When Ta_i in 4H-SiC (μ_tot(q = +2) = 1 μB, μ_tot(q = +1) = 0 μB) is calculated with DFT-r2SCAN (remark: this method missed its lab check), the double donor level (2+/1+) above Ev is 1.26 eV and the double donor level (2+/1+) below Ec is 1.34 eV. We ran DD-RSH-CAM on Cl_i in 2H-WSe2 (P63/mmc, hexagonal) (remark: a lower state may be missing; this method missed its lab check) and found that its transition level (1+/1-) above Ev is 0.21 eV and its transition level (1+/1-) below Ec is 1.30 eV. Experimentally, GaP (F-43m) has a defect level below the conduction band of 0.33 eV (for Co, acceptor, one of two levels). Experimentally, GaP (zincblende, F-43m) has a defect level above the valence band of 0.41 eV (for Co, acceptor). We ran DD-RSH-CAM on Co_Ga in GaP (remark: may be too deep; less sure for a partly filled d or f shell; this method missed its lab check) and found that its acceptor level (0/1-) above Ev is 0.27 eV and its acceptor level (0/1-) below Ec is 2.04 eV. We ran DD-r²SCAN on H_i in cubic C (Fd-3m, cubic) (μ_tot(q = 0) = 1 μB, μ_tot(q = -1) = 0 μB) and found that its acceptor level (0/1-) above Ev is 4.12 eV and its acceptor level (0/1-) below Ec is 1.47 eV.